When PtCu (space group Pm-3m) is calculated with RPA@r2SCAN, the formation enthalpy is -0.11 eV atom⁻¹.
We ran r²SCAN on CaLu2SnO6 (space group R3) and found that its formation enthalpy is -3.13 eV atom⁻¹.
We ran MACE-MPA-0 (machine-learned potential) on Hf2TiRh3Ni2B (space group Amm2) and found that its formation enthalpy is -0.73 eV atom⁻¹.
When GaAl$_{3}$P$_{2}$As$_{2}$ (space group R3m) is calculated with N12, the formation enthalpy is -0.40 eV atom⁻¹.
We ran GGA-PBEsol on Ba$_{4}$Sr$_{2}$Te$_{3}$S$_{3}$ (space group Cm) and found that its formation enthalpy is -1.91 eV atom⁻¹.
When Ba$_{3}$HfZr$_{2}$O$_{9}$ (space group P-3m1) is calculated with optB88-vdW (remark: doubtful: it includes the strain energy of another functional's geometry), the formation enthalpy is -3.70 eV atom⁻¹.
When NaRhTe2 (space group P-3m1) is calculated with optB86b-vdW, the formation enthalpy is -0.56 eV atom⁻¹.
When Sc$_{4}$ZrTi$_{3}$In$_{4}$ (space group C2/m) is calculated with GGA-PBEsol, the formation enthalpy is -0.27 eV atom⁻¹.
We ran r2SCAN+D3(BJ)-ATM on NaLi$_{2}$SbBr$_{6}$ (space group R-3) and found that its formation enthalpy is -1.48 eV atom⁻¹.
We ran DFT-LDA on silicon telluride (space group P-31m) and found that its formation enthalpy is 0.01 eV atom⁻¹. When Si2Te3 (P-31c) is measured, the formation enthalpy is -18.3 kcal/mol (mass spectrometry of vapour).
When TiSn$_{2}$S$_{3}$Se$_{3}$ (space group P3m1) is calculated with TM (remark: doubtful: it includes the strain energy of another functional's geometry), the formation enthalpy is -0.74 eV atom⁻¹.
We ran HSE on ordered Mg$_{0.25}$Hg$_{0.75}$Te (space group R3m) (remark: doubtful: it includes the strain energy of another functional's geometry) and found that its formation enthalpy is -0.46 eV atom⁻¹.
We ran PET-MAD-S 1.6 (machine-learned potential) on Zr$_{2}$MoAu (space group P4/mmm) and found that its formation enthalpy is -0.40 eV atom⁻¹.
We ran GGA-PBEsol on MoNi$_{2}$ (space group P6/mmm) and found that its formation enthalpy is -0.08 eV atom⁻¹.
We ran r²SCAN on Cs$_{2}$NaAuO (space group P4/mmm) and found that its formation enthalpy is -0.83 eV atom⁻¹.
We ran r2SCAN+D3(BJ)-ATM on IrRhPt$_{10}$ (space group C2/m) and found that its formation enthalpy is 0.02 eV atom⁻¹.